band alignment in G0W0 (on r²SCAN's bands) predicts that the (100) surface of Ba₂BiScO₆ [Fm3̄m, #225] (against: water) (remark: from the mean of two faces 1.6 eV apart) has a limiting driving force for water splitting at pH 7 on the most stable surface (G0W0) of 0.85 eV.